optB88-vdW//rev-vdW-DF2 run on surface reaction BHCl_ads → BCl_ads + H_ads on single-crystal Mo(321) (remark: the same calculation in rev-vdW-DF2 missed its lab check) finished: activation barrier from the adsorbed reactant = 0.32 eV
r2SCAN+rVV10//rev-vdW-DF2 run on Ru(10-11) surface reaction cyclo[CH(O)CH2CH2CHCHCH]* → 1,3-cyclohexadiene* + O*, chd: 1,3-cyclohexadiene (remark: the same calculation in rev-vdW-DF2 missed its lab check) finished: activation barrier from the adsorbed reactant = 0.57 eV
optB88-vdW//rev-vdW-DF2 run on reaction Mo(C6H6)* → Mo(cyclo[CCHCHCHCHCH])* + H* on Si-terminated hexagonal MoSi2(10-11) (remark: the same calculation in rev-vdW-DF2 missed its lab check) finished: activation barrier from the adsorbed reactant = 2.06 eV
optB88-vdW//rev-vdW-DF2 run on surface reaction CH2C(O)CHC(CH)O_ads → CH2C(O)CHC(C)O_ads + H_ads on single-crystal Rh(211) (remark: the same calculation in rev-vdW-DF2 missed its lab check) finished: activation barrier from the adsorbed reactant = 0.69 eV
r2SCAN+rVV10//rev-vdW-DF2 run on surface reaction Ir(acac)(CO)2(ads) → Ir(CO)2(ads) + acac(ads) on Ir(211), acac: acetylacetonate (remark: the same calculation in rev-vdW-DF2 missed its lab check; the barrier may be too low, as DFT didn't follow the whole path) finished: activation barrier from the adsorbed reactant = 0.10 eV, energy of the transition state relative to the gas-phase reactant = -4.99 eV